compound, symmetry, system, functional, volume per atom [Å^3/atom]
tetragonal AlK₅O₄, P4̄m2, NM calculation, r2SCAN, 19
tetragonal AgBaC₄Rb, I4mm, -, r2SCAN, 25
tetragonal CuNiO₂, P4/mmm, -, r²SCAN+U, 9
monoclinic F₃FeNa₄O₂, C2/m, -, r²SCAN+U, 11
rhombohedral Rb₂ScSmTe₄, R3̄m, -, PBEsol, 35
monoclinic MoNaO₆Si₂, C2/c, -, HSE06, 11
tetragonal Fe₄P₂Sc, P4₂/mnm, -, PBE, 12
rhombohedral Al₃PS₃, R3̄m, -, r²SCAN+rVV10, 18